CsRbSe (P4/nmm), (100) surface, 5.7 Å film; HSE06@PBE; CBM depth below vacuum: 1.29 eV